Computed values

r2SCAN meta-GGA run on trigonal potassium lead cadmium fluoride (K₃PbCd₂F₉) in P3̄m1, no. 164 finished: r2SCAN gap without the coupling = 3.76 eV
r2SCAN meta-GGA run on monoclinic K(H₂SeO₃)(HSeO₃) in P2₁/c, no. 14 finished: r2SCAN gap without the coupling = 4.89 eV [experimental value: K(H2SeO3)(HSeO3) (Pbcn): optical gap = 4.88 eV (single crystal, 293 K, optical absorption edge)]
r2SCAN meta-GGA run on triclinic Rb₂B₁₀O₁₄(OH)₄·H₂O in P1̄, no. 2 finished: r2SCAN gap without the coupling = 6.58 eV
r2SCAN meta-GGA run on cubic titanium(IV) pyrophosphate in Pa3̄, no. 205 finished: r2SCAN gap without the coupling = 3.29 eV
r2SCAN meta-GGA run on rhombohedral Ca₃Cd(CO₃)₄ in R32, no. 155 finished: r2SCAN gap without the coupling = 3.97 eV
r2SCAN meta-GGA run on tetragonal cesium strontium calcium arsenide (Cs₂SrCaAs₂) in P4̄m2, no. 115 finished: r2SCAN gap without the coupling = 1.75 eV
r2SCAN meta-GGA run on NaPaP2 in R-3m finished: r2SCAN gap without the coupling = 1.35 eV
r2SCAN meta-GGA run on orthorhombic rubidium phosphide (RbP₇) in Pbcm, no. 57 finished: r2SCAN gap without the coupling = 1.43 eV
r2SCAN meta-GGA run on hexagonal LiAtO₃ in P6₃, no. 173 finished: r2SCAN gap without the coupling = 3.20 eV
r2SCAN meta-GGA run on rhombohedral Li₂YAtO₆ in R3̄, no. 148 finished: r2SCAN gap without the coupling = 1.90 eV
r2SCAN meta-GGA run on triclinic TlPTeO₅ in P1̄, no. 2 finished: r2SCAN gap without the coupling = 3.92 eV
r2SCAN meta-GGA run on orthorhombic AuAsSe in Pca2₁, no. 29 finished: r2SCAN gap without the coupling = 0.46 eV